First-principles data

Within SOGGA, AgPbP (R3m) is found to have a bulk modulus K of 42 GPa.